Simulation summary

(01-12) rhombohedral Pb3As2S8 surface (space group R-3c) by r2SCAN → valence band maximum below the vacuum level 5.88 eV
(011) double perovskite Sr2CaTeO6 surface by r2SCAN → valence band maximum below the vacuum level 3.75 eV